First-principles data

crystal & case & method & remark & result \\
\hline
layered hexagonal Al$_{0.75}$Sc$_{0.25}$N alloyed with B (8.33% of the cation sublattice), flat layers imposed & epitaxially strained to the (0001) plane of the wurtzite phase at -3% biaxial strain, single Al$_{32}$Sc$_{12}$B$_4$N$_{48}$ SQS & r²SCAN+rVV10 & - & effective coordination number of Al 3.3; mean bond length of Al 1.805 Å; effective coordination number of B 2.9; mean bond length of B 1.466 Å; effective coordination number of Sc 3.9; mean bond length of Sc 2.016 Å \\
single iridium adatom at an A-type step, with its square microfacet, on Cu(111) & - & transition-state theory on PBEsol with r²SCAN+rVV10's prefactor & the same calculation in r2SCAN+rVV10 missed its lab check on barriers; the adatom is metastable, as it's lower once it enters or rearranges the surface & rate per path of hopping along the step's foot (25 °C) 76 s⁻¹; rate per path of hopping along the step's foot (100 °C) 10000 s⁻¹; rate per path of hopping along the step's foot (250 °C) 2.7e+06 s⁻¹; rate per path of hopping along the step's foot (400 °C) 5.9e+07 s⁻¹ \\